Calculated properties

Within r2SCAN+rVV10, rearranged bare β-Si3N4(0001) after chlorine adsorption to a coverage of 12.0 nm⁻² (1.50 nm² slab cell) (remark: a rebuilt layer, which a real surface needn't reach) is found to have an initial mean Bader charge on lifted surface Si with 2 bonds to added Cl of 3.14 e, a mean Bader charge after the modification, lifted surface Si bonded to 2 Cl of the added atoms of 3.12 e, an average length of the intact Si–N back bonds before surface modification (lifted surface Si bonded to 2 added Cl) of 1.814 Å and a mean intact Si–N back-bond length after modification for a raised surface Si atom bound to 2 added Cl of 1.728 Å.